DFT results

| Crystal | Space group | System | Theory | Average volume per atom [Å3/atom] |
|---|---|---|---|---|
| GaB2N2P | P3m1 | at 5 GPa | LDA | 9.3 |